Computed values

Within EAM (force field), the (11-20) surface plane of trigonal Co2Al in No. 164 (4.0-Å-thick slab) is found to have a surface energy of 1.5 J/m².
indium phosphide was studied in PBE0, where its calculated band gap equals 1.8 eV. In experiments on it, the band gap is 1.34 eV (298 K).
Within MACE-MPA-0+D3(BJ) (machine-learned potential), rhombohedral In2Ga2TeS3 in No. 160 (remark: doubtful: the cell is unstable against strain in DFT) is found to have an elastic constant C44 of 13.83 GPa and a Poisson's ratio (Hill average) of 0.247.
monoclinic Bi4O4IBr3 in No. 6 was studied in PBEsol, where its volume equals 22 Å³ per atom.
Within r²SCAN, Si substituting for N in AlN in F-43m (1 in 27) (remark: doubtful: it includes the strain energy of another functional's geometry) is found to have a substitution energy of 9.5 eV.
Within revPBE, B1 zirconium nitride is found to have a density of states within about 0.4 eV of the Fermi level of 0.309 states/eV per atom.
The (010) surface of WNbO4 in Cmmm (10.6 Å film) was studied in r²SCAN, where its density of states within about 0.2 eV of the Fermi level equals 0.434 states/eV per atom.
Within r²SCAN, the (110) surface plane of tetragonal Hf3TiC2N2 in No. 99 (6.8-Å-thick slab) is found to have a surface energy of 1.6 J/m².